β-Si$_3$N$_4$, N-site As (As$_{N}$), charge 0, on the N site with 3 Si at 1.73 to 1.74 Å, atom: As with 3 Si at 2.16 to 2.19 Å and 2 N at 2.78 to 2.79 Å, part of the defect | r²SCAN ΔSCF (remark: such values missed their lab check) | core-level As 3d binding-energy shift (relative to As on Si's site at charge +1): -5.11 eV | initial-state part of the As 3d shift (relative to As on Si's site at charge +1): -5.26 eV | final-state (screening) part of the As 3d shift (relative to As on Si's site at charge +1): 0.15 eV
gallium arsenide GaAs, H in an interstitial position next to a Ga monovacancy (H$_{i}$–V$_{Ga}$), charge -2, atom: As with 3 Ga at 2.41 to 2.42 Å, 2.2 Å from the defect | r²SCAN ΔSCF (remark: such values missed their lab check; one k-point can split like atoms by about 0.3 eV) | core-level As 3d binding-energy shift (relative to the perfect crystal): -1.13 eV | initial-state part of the As 3d shift (relative to the perfect crystal): -1.13 eV | final-state (screening) part of the As 3d shift (relative to the perfect crystal): 0.00 eV
Al$_2$O$_3$/As-terminated GaAs(001), As atom (bonded to 4 Ga at 2.45 to 2.46 Å; 9.4 Å into the GaAs from the interface) in a stack | r²SCAN ΔSCF on HSE06 geometries (remark: atoms' shifts narrowly missed their lab check; one small model of the interface) | core-level As 3d binding-energy shift (relative to the mean line inside the GaAs): 0.00 eV
Al$_2$O$_3$/As-terminated In$_{0.5}$Ga$_{0.5}$As(001), As atom (bonded to 1 As at 2.55 Å, 1 Ga at 2.59 Å and 1 In at 2.76 Å; 0.0 Å from the defect's centre; 0.9 Å into the In0.5Ga0.5As from the interface) at an As dangling bond (backed by one Al, one Ga and one In) (charge +1; 0.9 Å into the In0.5Ga0.5As from the interface) in a stack | r²SCAN ΔSCF on HSE06 geometries (remark: atoms' shifts narrowly missed their lab check; one small model of the interface; the alloy is an ordered stand-in; atoms move off their sites; the defect has rebonded away from its first site) | core-level As 3d binding-energy shift (relative to the same atom without the defect): -0.02 eV
CuAu-I ordered InGaAs2 in P-4m2, Si on Ga's site next to interstitial H, In and Ga in alternate (001) planes (the real alloy is mostly random), charge 0, atom: As with 1 Si at 2.38 Å, 1 Ga at 2.49 Å and 2 In at 2.65 Å, 2.4 Å from the defect | r²SCAN ΔSCF (remark: such values missed their lab check; one k-point can split like atoms by about 0.3 eV) | core-level As 3d binding-energy shift (relative to the perfect crystal): 0.21 eV | initial-state part of the As 3d shift (relative to the perfect crystal): 0.19 eV | final-state (screening) part of the As 3d shift (relative to the perfect crystal): 0.02 eV
cubic BAs in F-43m, interstitial H next to interstitial H, charge 0, atom: As with 1 H at 1.50 Å and 3 B at 2.04 Å, 1.5 Å from the defect | r²SCAN ΔSCF (remark: such values missed their lab check) | core-level As 3d binding-energy shift (relative to the perfect crystal): 0.03 eV | initial-state part of the As 3d shift (relative to the perfect crystal): 0.03 eV | final-state (screening) part of the As 3d shift (relative to the perfect crystal): 0.00 eV
pseudomorphic Al0.25Ga0.75As on GaAs(001), mean line of the regular As atoms inside the Al0.25Ga0.75As in a stack | HSE06 ΔSCF (remark: one small model of the interface; the alloy is an ordered stand-in; includes this model's interface dipole) | core-level As 3d binding-energy shift (relative to the mean line inside the GaAs): -0.03 eV
alpha-quartz SiO2 in P3221, As on Si's site next to interstitial F, charge 0, atom: As with 4 O at 1.71 to 1.76 Å and 1 F at 1.77 Å, part of the defect | PBEsol ΔSCF on r²SCAN geometries (remark: such values missed their lab check) | core-level As 3d binding-energy shift (relative to As on Si's site at charge +1): -1.63 eV
Si, substitutional N impurity next to a substitutional As impurity (N$_{Si}$–As$_{Si}$), charge 0, atom: As with 3 Si at 2.38 Å, part of the defect | r²SCAN ΔSCF (remark: such values missed their lab check; one k-point can split like atoms by about 0.3 eV) | core-level As 3d binding-energy shift (relative to As on Si's site at charge +1): -1.33 eV | initial-state part of the As 3d shift (relative to As on Si's site at charge +1): -1.39 eV | final-state (screening) part of the As 3d shift (relative to As on Si's site at charge +1): 0.06 eV
HfO$_2$-covered GaAs(110), As atom (bonded to 3 Ga at 2.45 to 2.51 Å; 0.6 Å into the GaAs from the interface) in a stack | HSE06 ΔSCF (remark: atoms' shifts narrowly missed their lab check; one small model of the interface) | core-level As 3d binding-energy shift (relative to the mean line inside the GaAs): -0.23 eV
gallium nitride GaN, N-site As (As$_{N}$), charge 0, atom: As with 4 Ga at 2.25 to 2.26 Å, part of the defect | r²SCAN ΔSCF (remark: such values missed their lab check) | core-level As 3d binding-energy shift (relative to As on Ga's site at charge +2): -5.09 eV | initial-state part of the As 3d shift (relative to As on Ga's site at charge +2): -5.17 eV | final-state (screening) part of the As 3d shift (relative to As on Ga's site at charge +2): 0.08 eV
4H-SiC in P6$_3$mc, C-site B next to Si-site As (B$_{C}$–As$_{Si}$), 4H polytype, charge 0, on the C site with 4 Si at 1.89 Å and the Si site with 4 C at 1.89 to 1.90 Å, atom: As with 1 B at 1.93 Å and 3 C at 1.94 to 1.95 Å, part of the defect | PBEsol ΔSCF on r²SCAN geometries (remark: such values missed their lab check) | core-level As 3d binding-energy shift (relative to As on Si's site at charge +1): -1.04 eV
pseudomorphic In0.5Ga0.5As on InP(001), As atom (bonded to 1 Ga at 2.48 Å and 3 In at 2.62 to 2.63 Å; 0.8 Å into the In0.5Ga0.5As from the interface) in a stack | r²SCAN ΔSCF on HSE06 geometries (remark: atoms' shifts narrowly missed their lab check; one small model of the interface; the alloy is an ordered stand-in) | core-level As 3d binding-energy shift (relative to the mean line inside the In0.5Ga0.5As): -0.04 eV
pseudomorphic In0.5Al0.5As on In0.5Ga0.5As(001), As atom (bonded to 1 Al at 2.48 Å, 1 Ga at 2.49 Å and 2 In at 2.62 Å; 0.7 Å into the In0.5Ga0.5As from the interface) in a stack | PBEsol ΔSCF on HSE06 geometries (remark: atoms' shifts narrowly missed their lab check; one small model of the interface; the alloy is an ordered stand-in) | core-level As 3d binding-energy shift (relative to the mean line inside the In0.5Ga0.5As): -0.03 eV | initial-state part of the As 3d shift (relative to the mean line inside the In0.5Ga0.5As): -0.09 eV | final-state (screening) part of the As 3d shift (relative to the mean line inside the In0.5Ga0.5As): 0.06 eV
Al2O3 on In-terminated InAs(001), As atom (bonded to 4 In at 2.67 to 2.91 Å; 1.7 Å into the InAs from the interface) in a stack | PBEsol ΔSCF on HSE06 geometries (remark: atoms' shifts narrowly missed their lab check; one small model of the interface) | core-level As 3d binding-energy shift (relative to the mean line inside the InAs): 0.03 eV | initial-state part of the As 3d shift (relative to the mean line inside the InAs): 0.10 eV | final-state (screening) part of the As 3d shift (relative to the mean line inside the InAs): -0.07 eV
C in Fd$\bar{3}$m, As–vacancy pair (V$_{C}$–As$_{C}$), charge -1, atom: As with 6 C at 1.99 Å, part of the defect | r²SCAN ΔSCF (remark: such values missed their lab check) | core-level As 3d binding-energy shift (relative to As on C's site at charge +1): -3.18 eV | initial-state part of the As 3d shift (relative to As on C's site at charge +1): -2.79 eV | final-state (screening) part of the As 3d shift (relative to As on C's site at charge +1): -0.39 eV